First-principles data

We ran PBEsol (partly with r2SCAN force constants) + T-matrix and Boltzmann transport on Si-site Hf in β-Si3N4 (P6_3/m) (charge -2, no free-carrier scattering, 1e20 defects/cm³, averaged over directions) (remark: the same calculation in r2SCAN missed its lab check on dopants that give free carriers; the defect's scattering is probably a little low; this method makes the pure crystal's conductivity far too high; a defect's relative effect may be much too large) and found that its suppression of the phonon thermal conductivity at 300 K is 75 %. We ran r2SCAN + T-matrix and Boltzmann transport on W at a substitutional site in Si (charge -1, 1 unpaired electron, no free-carrier scattering, 1e20 defects/cm³) (remark: this method missed its lab check on dopants that give free carriers; leaves out scattering by the defect's spin or reorientation; sensitive to a small gap between the defect's levels) and found that its suppression of the phonon thermal conductivity at 300 K is 67 % and its Δ(1/κ) at 300 K is 12 m K/kW. We ran HSE06 (partly with r2SCAN force constants) + T-matrix and Boltzmann transport on Al-site Ir in AlN (charge -1, 3 unpaired electrons, no free-carrier scattering, 1e20 defects/cm³, averaged over directions) (remark: the same calculation in r2SCAN missed its lab check on dopants that give free carriers; the defect's scattering is probably a little low; leaves out scattering by the defect's spin or reorientation) and found that its suppression of the phonon thermal conductivity at 300 K is 66 % and its Δ(1/κ) at 300 K is 5.8 m K/kW.